According to r2SCAN+rVV10, the (02-21) face of C8H2Mn2O6 in R-3, #148 (terminated by a half-occupied layer of O over O, a half-occupied layer of O, C, H, Mn, HO, Mn, HC, O, C, C2O2, 2 C, MnC, C, O, CO, 2 C, 2 C, CO, O, C, MnC, 2 C, C2O2, C, O, HC, Mn, HO, Mn, H, C, 2 O, O, O, 2 O and C) has an outer atoms move out from slab middle (O) of 0.35 Å. According to r2SCAN+rVV10, the (010) face of SnBa2S4 in Ama2, #40 (terminated by a half-occupied layer of Ba over S) has an outer atoms move out from slab middle (Ba) of -0.48 Å. According to r²SCAN, the (10-12) face of Zn2CaBaGe2 in P-3m1, #164 (terminated by Ge over Zn) has an outer atoms move out from slab middle (Ge) of -0.12 Å. According to r2SCAN+rVV10, the (011) face of C24H32CuN4O6 in P-1, #2 (terminated by H (out of 3 H) over 2 H (out of 3 H) and 2 H) has an outer atoms move out from slab middle (H) of 0.07 Å. At the r2SCAN+rVV10 level, the (10-10) face of Sr5As3H in P63/mcm, #193 (terminated by As over Sr) shows an outer atoms move out from slab middle (As) of -0.07 Å. According to r2SCAN+rVV10, the (100) surface of Ag2GeTe2S in Cmc21 (ending in Te over Ag) has an outer atoms move out from slab middle (Te) of 0.06 Å. According to r²SCAN, the (10-10) face of NiAs-type TiAs (terminated by As over 2 Ti) has an outer atoms move out from slab middle (As) of 0.00 Å. At the r2SCAN+rVV10 level, the (01-13) face of 1T-VS2 in P-3m1, #164 (terminated by S over V) shows an outer atoms move out from slab middle (S) of -0.01 Å.